Simulation summary

| Crystal | Symmetry | Theory | Calculated band gap [eV] |
|---|---|---|---|
| MgBe₂Te₃ | #36 | r2SCAN+rVV10 | 2.80 |
| Ag₃TaTe₄ | #215 | DD-r2SCANH with spin-orbit coupling | 2.04 |